PET-OMat-S (machine-learned potential) predicts that a Mn-on-Ni substitution (MnNi) (next to 3 Ni, 6 Ru and 5 Si) in Ni1 Ru1 Si1 [P3m1] (1/12 substitution) has a substitution energy E_sub of 0.3 eV.

TM predicts that a Sb-on-Ti substitution (SbTi) in a sheet of Hf1 S8 Ti2 Zr1 (1/6 substitution) (remark: doubtful: it includes the strain energy of another functional's geometry) has a substitution energy E_sub of 3.5 eV.

r²SCAN+D3(BJ) gives Cd substituting for Ta in Ba4Ta2O9 [P63/m] (1 in 4) a substitution energy E_sub of 12.8 eV.

HSE06 predicts that a Fe-on-Zn substitution (FeZn) in orthorhombic perovskite ZnGeO₃ (1/8 substitution) (remark: doubtful: it includes the strain energy of another functional's geometry) has a substitution energy E_sub of -0.1 eV.

SevenNet-0 (machine-learned potential) predicts that a Zn-on-In substitution (ZnIn) (next to 4 As) in As3 In5 S3 [Pm] (1/15 substitution) has a substitution energy E_sub of -0.2 eV.

HSE06 predicts that a Cd-on-W substitution (CdW) in Al12 W1 [Im3̄] (1/4 substitution) (remark: doubtful) has a substitution energy E_sub of 2.2 eV.

LDA gives a Ba-on-Cs substitution (BaCs) in Ag1 Au1 Cs2 Te2 [P6̄m2] (1/8 substitution) (remark: doubtful: it includes the strain energy of another functional's geometry) a substitution energy E_sub of -0.2 eV.

GGA-PBEsol predicts that an Ag-on-Zn substitution (AgZn) in Cd1 Rb4 Sn2 Zn1 [C2/m] (1/4 substitution) has a substitution energy E_sub of 0.4 eV.